DFT results

We ran DFT (PBEsol) on B2 RhGa in Pm-3m and found that its electronic DOS in a window of about ±0.2 eV centered on the Fermi energy is 0.428 states/eV per atom, its mean Fermi velocity ⟨v<sub>F</sub>⟩ is 4.662 10⁵ m/s, its G<sub>VRH</sub> is 62.38 GPa, its VRH-averaged elastic modulus E is 170.4 GPa, its single-crystal elastic constant C11 is 272.4 GPa and its single-crystal elastic constant C12 is 181.5 GPa.